Q: What does ωB97M-V//ωB97X-D3(BJ) give for the gas-phase dissociative ionization e⁻ + SnO(OH)2 → SnO(OH)⁺ (rearranged) + OH + 2 e⁻ (remark: not checked against measurements)?
A: The thermodynamic energy threshold E_thr at 0 K is 11.58 eV.

Task: estimate the CCSD(T)//ωB97X-D3(BJ) result for the gas-phase dissociative ionization e⁻ + AlH2(OMe) → AlH2⁺ + OCH3 + 2 e⁻ (remark: not checked against measurements).
Answer: thermodynamic energy threshold E_thr at 0 K 12.11 eV

Task: estimate the CCSD(T)//ωB97X-D3(BJ) result for the gas-phase ion-pair dissociation e⁻ + MoOBr2 → MoBr2⁺ + O⁻ + e⁻ (remark: not checked against measurements; some of this molecule's thresholds have a large triples correction).
Answer: thermodynamic energy threshold E_thr at 0 K 13.81 eV

Task: estimate the CCSD(T)//ωB97X-D3(BJ) result for the gas-phase ion-pair formation e⁻ + LaCl2(SMe) → LaCl2⁺ + SMe⁻ + e⁻ (remark: not checked against measurements).
Answer: thermodynamic energy threshold E_thr at 0 K 7.87 eV

Q: What does B2GP-PLYP-D3(BJ)//ωB97X-D3(BJ) give for dissociative electron capture by gaseous TiHF3 to give TiF3 + H⁻ (remark: not checked against measurements)?
A: The thermodynamic energy threshold E_thr at 0 K is 1.80 eV.

Task: estimate the B2GP-PLYP-D3(BJ)//ωB97X-D3(BJ) result for the gas-phase dissociative ionization e⁻ + AlCl(PH3) → AlCl + PH3⁺ + 2 e⁻ (remark: not checked against measurements).
Answer: thermodynamic energy threshold E_thr at 0 K 9.81 eV

Q: What does r²SCAN-D4//ωB97X-D3(BJ) give for the HSCHCH2SH⁺ (rearranged) + H + 2e⁻ channel in the electron ionization of gas-phase HSCH2CH2SH (parent molecule: 1,2-ethanedithiol) (remark: not checked against measurements)?
A: The thermodynamic energy threshold E_thr at 0 K is 10.65 eV.

Q: What does ωB97M-V//ωB97X-D3(BJ) give for the gas-phase dissociative electron attachment e⁻ + EtOH → CH2OH⁻ + CH3 (parent molecule: ethanol) (remark: not checked against measurements)?
A: The thermodynamic energy threshold E_thr at 0 K is 3.90 eV.

Task: estimate the CCSD(T)//ωB97X-D3(BJ) result for the CF3CH2⁺ (rearranged) + O + 2e⁻ channel in the electron ionization of gas-phase OCH2CF3 (parent molecule: 2,2,2-trifluoroethoxyl radical) (remark: not checked against measurements).
Answer: thermodynamic energy threshold E_thr at 0 K 12.84 eV

Task: estimate the B2GP-PLYP-D3(BJ)//ωB97X-D3(BJ) result for the gas-phase ion-pair formation e⁻ + TiCl3(OSiMe3) → TiCl3⁻ + OSiMe3⁺ (rearranged) + e⁻ (remark: not checked against measurements).
Answer: thermodynamic energy threshold E_thr at 0 K 9.01 eV

Task: estimate the B2GP-PLYP-D3(BJ)//ωB97X-D3(BJ) result for the PF3⁺ + AuCl + 2e⁻ fragmentation channel of gas-phase AuCl(PF3) under electron impact (remark: not checked against measurements).
Answer: thermodynamic energy threshold E_thr at 0 K 13.72 eV

Q: What does ωB97M-V//ωB97X-D3(BJ) give for the gas-phase electron-impact dissociative ionization WHCl4 + e⁻ → H⁺ + WCl4 + 2e⁻ (remark: not checked against measurements)?
A: The thermodynamic energy threshold E_thr at 0 K is 15.28 eV.

Task: estimate the B2GP-PLYP-D3(BJ)//ωB97X-D3(BJ) result for the gas-phase dissociative ionization e⁻ + IrCp(C2H4)2 → Ir(C2H4)2⁺ + Cp + 2 e⁻ (remark: not checked against measurements; a ground state's spin is unsure).
Answer: thermodynamic energy threshold E_thr at 0 K 11.45 eV

Task: estimate the CCSD(T)//ωB97X-D3(BJ) result for the ReO(OH)⁻ + O dissociation channel of electron attachment to an isolated ReO2(OH) molecule (remark: not checked against measurements; some of this molecule's thresholds have a large triples correction).
Answer: thermodynamic energy threshold E_thr at 0 K 5.19 eV

Task: estimate the r²SCAN-D4//ωB97X-D3(BJ) result for the gas-phase dissociative electron attachment e⁻ + Si(NMe2)(OEt) → Si(NMe2)⁻ + OEt (remark: not checked against measurements; a ground state's spin is unsure; a structure keeps a stray imaginary mode).
Answer: thermodynamic energy threshold E_thr at 0 K 3.99 eV

Task: estimate the r²SCAN-D4//ωB97X-D3(BJ) result for dissociative ionization of gaseous B(AsH3) by electron impact yielding B⁺ + AsH3 + 2 e⁻ (remark: not checked against measurements).
Answer: thermodynamic energy threshold E_thr at 0 K 9.24 eV